Computed values

surface reaction CH3CHC_ads → CH2CHC_ads + H_ads on single-crystal Rh(211) by RPBE//rev-vdW-DF2 (remark: not checked against measurements) → reaction energy at infinite separation of the adsorbed species -0.21 eV
dissociation of adsorbed CH4 into adsorbed CH3 and H on Si/Ti-terminated C54 TiSi2(131) (a < b < c setting) by r2SCAN+rVV10//rev-vdW-DF2 (remark: not checked against measurements) → reaction energy at infinite separation of the adsorbed species 0.35 eV
the reaction CH3NH2* → CH3* + NH2* on Ni(111) by optB88-vdW//rev-vdW-DF2 (remark: not checked against measurements) → reaction energy at infinite separation of the adsorbed species 0.07 eV
Ru(0001) with 6.0 Cl per nm² on its terrace, etch step *RuO3 + *Cl → RuO3Cl(g) (the Ru is an adatom, and takes Cl from the terrace), 1.01 nm² cell by rev-vdW-DF2//r2SCAN+rVV10 (remark: not checked against measurements; the product is barely a minimum) → ΔE to the adsorbed final state, prior to desorption 0.84 eV
the reaction Ir(CH3C(O)CC(CH3)O)(acac)2* → Ir(acac)2* + CH3C(O)CC(CH3)O* on Ir(111), acac: acetylacetonate by optB88-vdW//rev-vdW-DF2 (remark: this method puts whole depositions too far uphill) → reaction energy at infinite separation of the adsorbed species -0.45 eV
reaction Ir(CH3C(O)CHC(CH2)O)* → Ir* + CH3C(O)CHC(CH2)O* on Si-terminated IrSi(011) (axes b < a < c) by r2SCAN+rVV10//rev-vdW-DF2 (remark: this method puts whole depositions too far uphill) → reaction energy at infinite separation of the adsorbed species -0.19 eV
elementary step AlHBr* + * → AlH* + Br* on Al3Ta(110) with Al termination by r2SCAN+rVV10//rev-vdW-DF2 (remark: this method puts whole depositions too far uphill) → reaction energy at infinite separation of the adsorbed species 0.60 eV
CH3CH2OH* dissociation to CH3CH2O* + H* on F/Mo(110) with 10.7 F atoms/nm², 1.12 nm² cell by optB88-vdW//rev-vdW-DF2 (remark: not checked against measurements; the layer has a lower arrangement that the search missed) → reaction energy at infinite separation of the adsorbed species -1.05 eV
GaN(10-10) with each topmost Ga capped by one NH2 and each topmost N by one H, etch step *Ga + *NH2 + HBr(g) → *Ga-Br + NH3(g) (HBr turning NH2 into NH3), 0.99 nm² cell by rev-vdW-DF2//r2SCAN+rVV10 (remark: not checked against measurements) → reaction energy from separated reactants to separated products -1.01 eV, energy of reaction for the most favourable site examined, with reactants and products at infinite separation -1.16 eV
reaction Ta(NH2)(Cp)* → Ta(Cp)* + NH2* on N-terminated ε-TaN(10-11) by optB88-vdW//rev-vdW-DF2 (remark: this method puts whole depositions too far uphill) → reaction energy at infinite separation of the adsorbed species -0.44 eV
monoclinic HfO2(-111) hydroxylated with 2.3 terminal OH, 2.3 bridging OH and 2.3 H2O per nm², etch step *Hf + *OH + HI(g) → *Hf-I + H2O(g) (HI turning OH into H2O), 1.31 nm² cell by RPBE//r2SCAN+rVV10 (remark: not checked against measurements) → reaction energy from the separated reactants to the separated products -0.48 eV, reaction energy to the adsorbed products, referenced to the separated reactants, excluding desorption -0.85 eV, E_des of the gaseous product 0.36 eV
amorphous SiO2 with 4.1 OH per nm², reaction [C2H3O2]* + MoCl5 → Cl* + [C2H3O2]MoCl4 at a full inhibitor layer of acetic acid (bound by AcOH + OH* → C2H3O2* + H2O; 3.4 per nm²), less one molecule per cell,, 1.45 nm² cell by optB88-vdW//r2SCAN+rVV10 (remark: not checked against measurements; one patch of a glass that a learned potential made; the slab has a lower form) → final-state energy with products adsorbed, relative to reactants at infinite separation -0.97 eV, reaction energy from the separated reactants to the separated products 0.04 eV
formation of CH2* and H* from CH3* on the Mo/N-terminated β-Mo2N(001) slab by optB88-vdW//rev-vdW-DF2 (remark: not checked against measurements) → reaction energy at infinite separation of the adsorbed species -0.08 eV
Si(100)-(2×1), with one H on each dimer atom, reaction Si-H* + hexyne → Si-(hexyne·H)* (hexyne = 3-hexyne), 1.18 nm² cell by HSE06-D3(BJ)//r2SCAN+rVV10 (remark: not checked against measurements) → final-state energy with products adsorbed, relative to reactants at infinite separation -2.25 eV
dissociation of SiH3OCH(CH2N(CH3)2)(CH3)* into SiH2OCH(CH2N(CH3)2)(CH3)* and H* on Ni-terminated δ-Ni2Si(100) (cell axes b < a < c) by rev-vdW-DF2 (remark: not checked against measurements) → reaction energy at infinite separation of the adsorbed species -0.07 eV
amorphous Si2N2O, reaction Si-O + H2O → Si-OH + H-O of one molecule with one Si-O bond, at one 1.63 Å bond picked for a low transition state, with the attacked Si bonded to 3 O and 1 N, and the leaving O to 2 Si at an angle of 120° to the bond by rev-vdW-DF2 on r2SCAN+rVV10 geometries (remark: the same calculation in r2SCAN+rVV10 missed its lab check on reaction energies; a learned potential made the glass; the attacked bond doesn't fully break) → overall reaction energy from the free gas molecule and guest-free glass to the product (negative if downhill) -0.61 eV